Simulation summary

HSE06 predicts that an O vacancy in a stack of amorphous HfO2 and amorphous SiO2 between TiN(001) electrodes with 1.7 more O per nm² (4.1 Å from the electrode's outer plane at interface 2 (with the amorphous SiO2), in the amorphous SiO2, at a site bonded to 2 Si, 8.6×10¹³ per cm²) (remark: one site in one model) has a Bader electrons gained by the electrode from the defect of 0.02 and a nearest Si-Si distance spanning the vacancy of 2.40 Å. optB88-vdW//rev-vdW-DF2 predicts that HF adsorbed on Ni/Si-terminated NiSi(010) (axes b < a < c) (remark: the same calculation in rev-vdW-DF2 missed its lab check on binding energies) has a harmonic free energy of adsorption at 10 Pa and 200 °C of 0.70 eV, a harmonic free energy of adsorption at 10 Pa and 300 °C of 0.88 eV and a harmonic free energy of adsorption at 10 Pa and 400 °C of 1.06 eV. HSE06 ΔSCF on r²SCAN+rVV10 geometries predicts that a C atom (in C4H12NOSi; bonded to 3 H and C; one of 2 alike) of the adsorbed product of the step O-SiH2(NEt2)* + N2O → O-SiH(NEt2)(OH)* + N2 (earlier: SiH2(NEt2)2 binds at O-H and loses NEt2 as HNEt2) on (101) face of alpha-cristobalite SiO₂ carrying 4.9 hydroxyls per square nanometre as single silanols (0.61 nm⁻² coverage) (remark: not checked against measurements; the product may have lower forms) has a core-level C 1s binding-energy shift (relative to C bonded to 3 H and C in gaseous SiH2(NEt2)2) of 0.06 eV. RPBE//rev-vdW-DF2 gives PH₂ adsorbed on the Ir(111) surface (remark: the same calculation in rev-vdW-DF2 missed its lab check) a formation energy w.r.t. PH₃(g) + H₂(g) of -1.59 eV. B2GP-PLYP-D3(BJ)//ωB97X-D3(BJ) predicts that the gas-phase dissociation ZnCl2(SMe2) → ZnCl2 + Me2S (remark: not checked against measurements) has a bond dissociation energy at 0 K of 0.81 eV. RPBE predicts that grain boundary diffusion of Zn along the Σ5 (210)[001] symmetric tilt grain boundary in fcc Cu (remark: the same calculation in r2SCAN missed its lab check; may depend on the cell's width) has a diffusion barrier of the Zn_CuV_Cu pair along [001] of 0.45 eV and an Em of the Zn interstitial/interstitialcy along [12̄0] of 0.78 eV. HSE06 on r²SCAN geometries predicts that a Zn atom (neighbours O at 1.94, 1.99, 2.07 and 2.08 Å; H at 1.86 Å; nearest metal Zn at 2.90 Å; 1.86 Å from the defect) at an O vacancy holding two H (charge +1; as two H on metals; the missing O was bonded to 1 Ga and 2 Zn; nearest metals Ga at 1.9 Å, Zn at 2.0 Å, Zn at 2.2 Å, Zn at 3.2 Å and Ga at 3.3 Å) in amorphous In-Ga-Zn oxide (In:Ga:Zn = 1:1:2) (remark: a learned potential made the glass; the structure isn't a minimum in HSE06; the isotropic part lacks core polarization; this form is never the stable one in HSE06) has an isotropic ⁶⁷Zn hyperfine coupling constant of -35.1 MHz, a smallest-magnitude principal value of the ⁶⁷Zn hyperfine tensor of -23.2 MHz, a principal value of A(⁶⁷Zn) with the second-largest magnitude of -38.8 MHz and a ⁶⁷Zn hyperfine principal value (largest in magnitude) of -43.2 MHz. HISS gives Ta in an interstitial position in m-hafnium oxide (M_tot = 0 μ_B at q = +3, M_tot = 1 μ_B at q = +2) (remark: the spin is unsure; a lower electronic state was found; the host also self-traps holes; such values missed their lab check) an emission linewidth at 0 K for hole capture by the +2 charge state of 0.48 eV.